DFT results

transition-state theory on HSE06-D3(BJ)//r2SCAN+rVV10 predicts that the reaction O-H* + HfCpCl3 → O-Hf(C5H5)Cl2* + HCl (HfCpCl3 = trichloro(cyclopentadienyl)hafnium) on non-crystalline HfO$_2$ with 6.7 surface OH groups per square nanometer (A = 1.19 nm², P = 10 Pa) (remark: r2SCAN+rVV10 missed its lab check on sticking probabilities; from a constrained structure, not a true saddle; one patch of a glass that a learned potential made; with estimated vibrations) has a log10 of the net rate per site in s⁻¹, ignoring competing reactions (150 °C) of -0.3, a log10 of the net rate per site in s⁻¹, ignoring competing reactions (250 °C) of 2.2, a log10 of the net rate per site in s⁻¹, ignoring competing reactions (350 °C) of 3.6 and a log10 of the net rate per site in s⁻¹, ignoring competing reactions (450 °C) of 4.0.

transition-state theory on r2SCAN+rVV10 gives the reaction Hf(NMe2)4 → Hf(NMe2)3* + NMe2* (Hf(NMe2)4 = tetrakis(dimethylamido)hafnium) at a full inhibitor layer of diethyl sulfide (bound by Et2S → C2H5S* + C2H5*; 2.5 per nm²) on Ru(0001) (clean surface) (A = 1.57 nm², P = 10 Pa) (remark: not checked against measurements; a product has no bond to the surface, and might desorb; an unconfirmed saddle; includes a rearrangement of the surface; the inhibitors move aside, over an unknown barrier; the product can fall back, so it assumes a further step that takes 1 s; with estimated vibrations) a log10 of the net rate per site in s⁻¹, ignoring competing reactions (150 °C) of -19.1, a log10 of the net rate per site in s⁻¹, ignoring competing reactions (250 °C) of -19.3 and a log10 of the net rate per site in s⁻¹, ignoring competing reactions (350 °C) of -19.4.

transition-state theory on ωB97M-V//r2SCAN+rVV10 gives the reaction O-H* + HfI4 → O-HfI3* + HI at a full inhibitor layer of trimethoxy(propyl)silane (bound by Si(nPr)(OMe)3 + H* → SiC5H13O2* + CH4O; 2.8 per nm²), less one molecule per cell, on non-crystalline SiO$_2$ with 4.1 surface OH groups per square nanometer (A = 1.45 nm², P = 10 Pa) (remark: not checked against measurements; one patch of a glass that a learned potential made; the slab has a lower form; with estimated vibrations) a log10 of the net rate per site in s⁻¹, ignoring competing reactions (150 °C) of 3.8, a log10 of the net rate per site in s⁻¹, ignoring competing reactions (250 °C) of 3.9 and a log10 of the net rate per site in s⁻¹, ignoring competing reactions (350 °C) of 3.9.

transition-state theory on rev-vdW-DF2//r2SCAN+rVV10 gives the reaction [C4H8S]H* + RuO4 → [C4H8S]ORuO2(OH)* at a full inhibitor layer of butanethiol (bound by BuSH → C4H9S* + ½ H2; 6.1 per nm²) on bare Cu(111) (1.48 nm² cell, gas at 10 Pa) (remark: not checked against measurements; an unconfirmed saddle; the adsorbed precursor is ionized, so this holds only at about one per cell; with estimated vibrations) a log10 of the net rate per site in s⁻¹, ignoring competing reactions (150 °C) of -5.1, a log10 of the net rate per site in s⁻¹, ignoring competing reactions (250 °C) of -4.1 and a log10 of the net rate per site in s⁻¹, ignoring competing reactions (350 °C) of -5.0.

transition-state theory on optB88-vdW//r2SCAN+rVV10 gives the reaction O-H* + Ru(EtCp)2 → O-Ru(EtCp)* + EtCpH (Ru(EtCp)2 = bis(ethylcyclopentadienyl)ruthenium) at a full inhibitor layer of acetic acid (bound by AcOH + OH* → C2H3O2* + H2O; 4.5 per nm²), less one molecule per cell, on hydroxylated monoclinic ZrO$_2$(-111) with 4.5 bridging OH nm⁻² (A = 1.33 nm², P = 10 Pa) (remark: not checked against measurements; with estimated vibrations) a log10 of the net rate per site in s⁻¹, ignoring competing reactions (150 °C) of -21.3, a log10 of the net rate per site in s⁻¹, ignoring competing reactions (250 °C) of -17.3 and a log10 of the net rate per site in s⁻¹, ignoring competing reactions (350 °C) of -14.8.

transition-state theory on rev-vdW-DF2//r2SCAN+rVV10 predicts that the reaction hexyne → C6H9* + H* (by C-H scission; hexyne = 3-hexyne) on Pt(111) (clean surface) (A = 1.07 nm², P = 10 Pa) (remark: this method missed its lab check on sticking probabilities; assumes that the H is carried off; its electronic state is in doubt) has a log10 of the net rate per site in s⁻¹, ignoring competing reactions (150 °C) of 3.6, a log10 of the net rate per site in s⁻¹, ignoring competing reactions (250 °C) of 4.4, a log10 of the net rate per site in s⁻¹, ignoring competing reactions (350 °C) of 4.4 and a log10 of the net rate per site in s⁻¹, ignoring competing reactions (450 °C) of 4.3.

transition-state theory on r2SCAN+rVV10 gives the reaction Mo(NtBu)2(NMe2)2 → Mo(NtBu)2(NMe2)* + NMe2* (Mo(NtBu)2(NMe2)2 = bis(tert-butylimido)bis(dimethylamido)molybdenum) at a full inhibitor layer of ethanol (bound by EtOH → C2H5O* + ½ H2; 6.7 per nm²), less one molecule per cell, on W(110) (clean surface) (A = 1.48 nm², P = 10 Pa) (remark: not checked against measurements; a product has no bond to the surface, and might desorb; its electronic state is in doubt; the product can fall back, so it assumes a further step that takes 1 s; the reference layer relaxed to a lower form; with estimated vibrations) a log10 of the net rate per site in s⁻¹, ignoring competing reactions (150 °C) of -30.2, a log10 of the net rate per site in s⁻¹, ignoring competing reactions (250 °C) of -25.8 and a log10 of the net rate per site in s⁻¹, ignoring competing reactions (350 °C) of -24.0.

transition-state theory on rev-vdW-DF2//r2SCAN+rVV10 gives the reaction [C2H3O2]* + RuCp2 → C5H5* + [C2H3O2]Ru(C5H5) (RuCp2 = bis(cyclopentadienyl)ruthenium) at a full inhibitor layer of acetic acid (bound by AcOH + NH2* → C2H3O2* + NH3; 4.3 per nm²) on non-crystalline Si$_3$N$_4$ with 4.3 surface NH$_2$ and 4.3 surface NH per square nanometer (A = 1.16 nm², P = 10 Pa) (remark: not checked against measurements; from a constrained structure, not a true saddle; its edge-sharing tetrahedra may be unusually reactive; one patch of a glass that a learned potential made; the final products' energy is unknown; the slab has a lower form; with estimated vibrations) a log10 of the net rate per site in s⁻¹, ignoring competing reactions (150 °C) of -50.2, a log10 of the net rate per site in s⁻¹, ignoring competing reactions (250 °C) of -40.8 and a log10 of the net rate per site in s⁻¹, ignoring competing reactions (350 °C) of -34.3.

transition-state theory on r2SCAN+rVV10 predicts that the reaction [C6H5N]H* + Hf(NMe2)4 → [C6H5N]Hf(NMe2)3* + HNMe2 (Hf(NMe2)4 = tetrakis(dimethylamido)hafnium) at a full inhibitor layer of aniline (bound by aniline → C6H6N* + ½ H2; 2.0 per nm²), less one molecule per cell, on Co(0001) (clean surface) (A = 1.47 nm², P = 10 Pa) (remark: not checked against measurements; with estimated vibrations) has a log10 of the net rate per site in s⁻¹, ignoring competing reactions (150 °C) of 3.3, a log10 of the net rate per site in s⁻¹, ignoring competing reactions (250 °C) of 1.7 and a log10 of the net rate per site in s⁻¹, ignoring competing reactions (350 °C) of 0.6.

transition-state theory on optB88-vdW//r2SCAN+rVV10 gives the reaction Ru(PhEt)(Et-chd) → Ru(PhEt)* + Et-chd* (Ru(PhEt)(Et-chd) = (1-ethyl-1,4-cyclohexadiene)(ethylbenzene)ruthenium) on pristine (100) surface of TiN (A = 1.16 nm², P = 10 Pa) (remark: r2SCAN+rVV10 missed its lab check on sticking probabilities; a by-product's leaving isn't counted; a lower path may exist; a lower, reacted state exists; crowded by its periodic images; other bonds change too; the saddle may be that of another motion) a log10 of the net rate per site in s⁻¹, ignoring competing reactions (150 °C) of -2.4, a log10 of the net rate per site in s⁻¹, ignoring competing reactions (250 °C) of -1.5, a log10 of the net rate per site in s⁻¹, ignoring competing reactions (350 °C) of -1.5 and a log10 of the net rate per site in s⁻¹, ignoring competing reactions (450 °C) of -1.4.

transition-state theory on rev-vdW-DF2//r2SCAN+rVV10 predicts that the reaction MoCl5 → MoCl4* + Cl* at a full inhibitor layer of pinacolborane (bound by HBpin → BC6H12O2* + ½ H2; 2.6 per nm²) on Mo(110) (clean surface) (A = 1.54 nm², P = 10 Pa) (remark: not checked against measurements; a product has no bond to the surface, and might desorb; an unconfirmed saddle; each molecule is taken to wait as the bound ion; the adsorbed precursor is ionized, so this holds only at about one per cell; the product can fall back, so it assumes a further step that takes 1 s; with estimated vibrations) has a log10 of the net rate per site in s⁻¹, ignoring competing reactions (250 °C) of -4.7, a log10 of the net rate per site in s⁻¹, ignoring competing reactions (400 °C) of -2.0 and a log10 of the net rate per site in s⁻¹, ignoring competing reactions (550 °C) of -3.9.

transition-state theory on rev-vdW-DF2//r2SCAN+rVV10 predicts that the reaction Mo(CO)6 → Mo(CO)5* + CO at a full inhibitor layer of HCOOH (bound by HCOOH + OH* → CHO2* + H2O; 4.5 per nm²) on non-crystalline Al$_2$O$_3$ with 7.2 surface OH groups per square nanometer (A = 1.11 nm², P = 10 Pa) (remark: not checked against measurements; from a constrained structure, not a true saddle; one patch of a glass that a learned potential made; the slab has a lower form; with estimated vibrations) has a log10 of the net rate per site in s⁻¹, ignoring competing reactions (150 °C) of -25.8, a log10 of the net rate per site in s⁻¹, ignoring competing reactions (250 °C) of -20.8 and a log10 of the net rate per site in s⁻¹, ignoring competing reactions (350 °C) of -17.5.

transition-state theory on optB88-vdW//r2SCAN+rVV10 gives the reaction O-[C5H13O2Si]* + Hf(NMe2)4 → O-Hf(NMe2)3* + [C5H13O2Si]NMe2 (Hf(NMe2)4 = tetrakis(dimethylamido)hafnium) at a full inhibitor layer of trimethoxy(propyl)silane (bound by Si(nPr)(OMe)3 + H* → SiC5H13O2* + CH4O; 1.6 per nm²) on amorphous Ta2O5 with 4.7 OH per nm² (1.27 nm² cell, gas at 10 Pa) (remark: not checked against measurements; an unconfirmed saddle; one patch of a glass that a learned potential made; other bonds change too; the separated products may be too high; the slab has a lower form; with estimated vibrations) a log10 of the net rate per site in s⁻¹, ignoring competing reactions (150 °C) of -17.9, a log10 of the net rate per site in s⁻¹, ignoring competing reactions (250 °C) of -15.8 and a log10 of the net rate per site in s⁻¹, ignoring competing reactions (350 °C) of -14.3.